rev-vdW-DF2 on r²SCAN+rVV10 geometries gives one H2 molecule in Si4O5N2 in non-crystalline form (lowest-energy site in one cell, centered 2.83 Å from the nearest atom of the pristine glass, shortest contact H–O 2.67 Å) (remark: not checked against measurements; a learned potential made the glass) a solution energy (relative to the free gas, negative if bound) of -0.11 eV. HSE gives a Si3≡C• dangling bond near the SiO2/4H-SiC polar-face interfaces, model 3 (depth 0.9 Å in the 4H-SiC, SiO2 on C-face (000-1), interface 2) (remark: one site in one model; this method failed its lab check) an effective correlation energy U_eff at charge state 0 of 1.96 eV. PBEsol + Landauer transport predicts that Si at the Σ5 (310)[001] symmetric tilt grain boundary in bcc Mo (replacing Mo, 1.27 solute atoms per nm²) (remark: the same calculation in r2SCAN missed its lab check on pure metals' clean boundaries) has a change in specific resistance relative to the clean grain boundary of 0.1 fΩ m², an area-specific resistance of 0.736 fΩ m², a R̄ of 48.2 % and an area-normalized Landauer conductance of 0.6554 ×10¹⁵ S/m². PBEsol (partly with r²SCAN force constants) + T-matrix and Boltzmann transport predicts that a chlorine interstitial defect (Cl_{i}) in 2H-aluminium nitride (direction-averaged, q = +1, n_def = 1e20 cm⁻³, carrier-phonon scattering not included) (remark: the same calculation in r2SCAN missed its lab check on dopants that give free carriers; the defect's scattering is probably a little low) has a lattice thermal conductivity κL at 200 K of 181 W/m-K, a lattice thermal conductivity κL at 400 K of 99.8 W/m-K and a lattice thermal conductivity κL at 600 K of 72.0 W/m-K.